Calculated properties

MACE-MPA-0 (machine-learned potential) predicts that GeZrO4 in P-4m2 has a frequency of the lowest Γ-point optical mode (negative values denote imaginary frequencies) of -69.03 cm-1.
EAM (force field) predicts that fcc cobalt has an isotropic shear modulus μ (Hill approximation) of 83.96 GPa, a Young's modulus E in the Hill approximation of 220.5 GPa and an E − E_hcp of 6.18 meV per atom. Experimentally, it has a Young's modulus of 199.7 GPa (β (fcc), 298 K). Experimentally, Co (hcp (A3), P63/mmc) has a shear modulus of 79.92 GPa.